First-principles data

When Heusler Co₂MnGe(111) deposited on trigonal Pd₃P₂S₈(0001) is calculated with r2SCAN+rVV10 (remark: this method failed a lab check: work of separation), the work of separation is 2.34 J/m².
When P63/mmc Re(10-10) on R-3c GaBO3(10-14) is calculated with r2SCAN+rVV10, the shortest distance across is 2.11 Å and the interface dipole is -0.150 eV.
We ran r²SCAN on tetragonal ZnBe₃Te₄ [I4̄2m] (partner: Ag(111)) and found that its work of adhesion to Ag(111) by r2SCAN is 0.39 J/m², its wetting ratio with Ag(111) by r2SCAN is 0.22 and its energy of the interface with Ag(111) by r2SCAN is 0.91 J/m².
We ran r2SCAN+rVV10 with HSE06 band edges on a film of hexagonal MoTe₂(0001) on trigonal CaZn₂As₂(0001) and found that its valence offset (film less substrate) is -0.894 eV and its conduction offset (film less substrate) is -0.899 eV.
We ran r2SCAN+rVV10 on Im-3m Nb(110) on I4/mmm La2O2Te(103) (remark: this method failed a lab check: work of separation) and found that its work of separation is 1.60 J/m².
When a film of tetragonal AlInP₂(001) [zincblende (100)] on cubic BaSnO₃(100), lattice match 2 is calculated with r2SCAN+rVV10 with HSE06 band edges, the valence offset (film less substrate) is 1.98 eV and the conduction offset (film less substrate) is 1.58 eV.
When a GaP/GaAs heterostructure, pseudomorphic on In₀.₂₅Ga₀.₇₅P(110) is calculated with HSE06 + spin-orbit coupling, the electron barrier from the first layer into the second is -0.120 eV, the hole barrier from the first layer into the second is -0.552 eV, the calculated first layer's gap is 2.10 eV and the calculated second layer's gap is 1.43 eV.
When a La₀.₅Bi₀.₅Al₀.₅Sc₀.₅O₃/KNbO₃ heterostructure, pseudomorphic on La₀.₅Bi₀.₅Al₀.₅Sc₀.₅O₃(001) is calculated with a dielectric-dependent hybrid + spin-orbit coupling (remark: this method failed a lab check: barrier for electrons), the electron barrier from the first layer into the second is -1.73 eV.